Simulation summary

At the r²SCAN level, substitutional Nb on the Y site in monoclinic YVO4 in C2/c (1 in 4) shows a substitutional energy of 4.27 eV. At the TM level, monoclinic CdSnZnO3 in P21/m (remark: doubtful: it includes the strain energy of another functional's geometry) shows a formation energy of -1.27 eV/atom. At the PBEsol level, orthorhombic Pd5Cu2Sb in Fmmm shows a D(E) averaged from about 0.4 eV below to about 0.4 eV above EF of 0.550 states/eV per atom. At the optPBE-vdW level, monoclinic Sr2CaYMg8Pt4 in Cm (remark: doubtful: it includes the strain energy of another functional's geometry) shows an energy of mixing ΔE_mix (reference states: SrCaMg4Pt2 and SrYMg4Pt2, both in space group Amm2) of 0.903 meV atom⁻¹. At the r²SCAN level, a neutral Nb-on-Pd antisite defect (site 5 of 5) in tetragonal NbPd14Ag in P4/mmm (32-atom cell) shows a D(E) averaged from about 0.4 eV below to about 0.4 eV above EF of 0.760 states/eV per atom. At the PBEsol level, a (001)-oriented slab of YMnGe (about 14 Å thick (on the ordered crystal's own axes), with La for the outermost Y) shows an avg. NN distance rNN of 2.619 Å, a thickness d from the bottommost to the topmost atom of 12.28 Å and a minimum distance d_min from a substitution site to any atom in the rest of the slab of 2.987 Å. According to r2SCAN0, substitutional La on the Ba site (5-fold site) in monoclinic Ba2OFAt in C2/m (1 in 12) has a calculated largest eigenvalue gap in the neighborhood of the Fermi level of 3.740 eV, a calculated energy of the lowest unoccupied state relative to the highest occupied state of 0.759 eV and a M_tot per cell of 1 μB. According to HSE06, a monoclinic CuIrS2(100) slab in C2/m (5.8 Å film) (remark: doubtful: the cells may differ in a second way, such as a distortion that only some of them made, so their differences needn't come from the stated change) has an ionization energy of 4.74 eV. According to PBEsol, substitutional Mn on the Cr site in rhombohedral CrAuF6 in R-3 (1 in 4) has a M_tot per cell of 5 μB and a highest spin magnetic moment among all atomic sites of 2.505 μB. According to GAM, a tetragonal MnFe3(110) slab in P4/mmm (7.8 Å film) has a calculated band-gap energy of 0.00 eV. At the HSE06 level, a neutral Se-on-S antisite defect (site 2 of 4) in a sheet of Hf5S8Se2 (30-atom cell) shows an EA of 4.87 eV. At the r²SCAN level, a neutral Mg vacancy (13-fold site) in Mg3Ag2Ga4Al2 in P-3m1 (44-atom cell) shows a D(E) averaged from about 0.4 eV below to about 0.4 eV above EF of 0.272 states/eV per atom. At the HSE06 level, substitutional Ca on the K site (site 1 of 2) in hexagonal KSe in P-62m (1 in 18) (remark: doubtful: it includes the strain energy of another functional's geometry) shows a substitutional energy of -0.85 eV. According to r2SCAN+rVV10+SOC, NbPo2H in R3m (remark: doubtful: it includes the strain energy of another functional's geometry) has a formation energy of -0.25 eV/atom. At the WC level, a neutral Ti monovacancy (site 1 of 2) in hexagonal Ti6ZnBi in P-6m2 (24-atom cell) shows a D(E) averaged from about 0.4 eV below to about 0.4 eV above EF of 1.271 states/eV per atom. According to HSE06, a tetragonal V5RhPt4(110) slab in P4/mmm (7.6 Å film) has an E_vac − EF of 4.76 eV. According to HISS, a cubic Cs2NpBr6(111) slab in Fm-3m (19.0 Å film) has a magnetization M of 0.33 μ_B/atom. At the HSE06 level, an orthorhombic FeSeO4(100) slab in Pmn21 (11.9 Å film) (remark: not the ground state) shows a magnetization M of 0.67 μ_B/atom. According to HSE06, a tetragonal Mg3Sc4Cu(110) slab in P4/mmm (4.6 Å film) has a calculated band-gap energy of 0.00 eV. According to r²SCAN, a neutral Cr vacancy in RbLiCrO4 in P31c (42-atom cell) has a calculated largest eigenvalue gap in the neighborhood of the Fermi level of 2.298 eV and a calculated energy of the lowest unoccupied state relative to the highest occupied state of 2.298 eV. According to PBEsol, monoclinic MgHg3STe3 in Pm has a formation energy of -0.32 eV/atom. According to HSE06, N substituting for C (next to 2 Hf, 1 Mo and 3 Zr) in HfZr2MoC4 in P-1 (1 in 16) has a D(E) averaged from about 0.4 eV below to about 0.4 eV above EF of 0.257 states/eV per atom. At the r2SCAN+SOC level, a neutral Sb monovacancy in orthorhombic In7As5Sb2 in Immm (28-atom cell, from the pure elements) (remark: doubtful: it includes the strain energy of another functional's geometry) shows a defect formation enthalpy ΔHf of 0.15 eV. According to HSE06, a neutral O monovacancy in trigonal Ir2InO6 in P-31m (27-atom cell) has a D(E) averaged from about 0.4 eV below to about 0.4 eV above EF of 0.118 states/eV per atom, a degree of spin polarisation around EF of -39.74 %, a M_tot per cell of 3 μB and a highest spin magnetic moment among all atomic sites of 0.540 μB.